Compound	Symmetry	Case	Theory	Remark	Result
Mg3HgO4	P-6m2	-	DFT-HSE06	-	ΔHf -1.99 eV/atom
IrRbTe2	P-3m1	-	PBEsol+SOC	-	electron effective mass m* 0.29 m_0
SSe5W2Zr	P3m1	-	DFT-HSE06	doubtful: it includes the strain energy of another functional's geometry	ΔHf -0.67 eV/atom
Au3Rh2	I4/mmm	-	DFT-HSE06	-	net magnetic moment μ 0.54 μB/atom
HgTe5Zn4	R3m	-1.5% [1-100] uniaxial strain	vdW-DF-C09	-	ΔE vs. the undeformed cell 1.260 meV per atom; uniaxial stress (+ tensile, − compressive) -0.826 GPa
Ba3As2P	P-62m	-	vdW-DF3-opt1	-	computed energy gap 0.32 eV
AsMo	P-6m2	-2% [0001] uniaxial strain	DFT-r2SCAN	-	lattice constant a 3.374 angstrom; length of lattice vector c 3.257 angstrom; ρ 8.836 g/cc; average nearest-neighbour interatomic distance 2.539 angstrom; minimum first-shell coordination distance d_min of As 2.539 angstrom; longest center-to-vertex distance in the As coordination polyhedron 2.539 angstrom
BaFGeSc	P4/nmm	-	r²SCAN+D3(BJ)	-	mean atomic volume 24.9 Å3/atom
HfPd2	P6/mmm	-	HISS	-	lowest optical phonon frequency at Γ (imaginary shown as negative) -73.03 1/cm
AlAuS2	I-42d	-	DFT-r2SCAN	-	ΔHf -0.73 eV/atom
Hf2PtV3	R-3m	+0.75% [0001] uniaxial strain	DFT-PBEsol	-	mean atomic volume 15.9 Å3/atom
AsCo2SiY	I4mm	-	mBEEF	-	DOS within ~0.2 eV of EF 0.417 states/eV per atom; near-EF spin polarization 13.67 %; largest atomic spin magnetic moment 0.749 Bohr magnetons